Sr3CaAg8 (space group C2) by r2SCAN meta-GGA -> density of states N(E) averaged over approximately E$_F$ ± 0.4 eV 0.376 states/eV per atom, energy relative to the composition-weighted average of CaAg$_2$ and SrAg$_2$ in their Imma forms 4.442 meV atom⁻¹
TiIrGe (titanium iridium germanide) (space group P-6m2) by r²SCAN+D3(BJ)+SOC -> density of states N(E) averaged over approximately E$_F$ ± 0.4 eV 0.598 states/eV per atom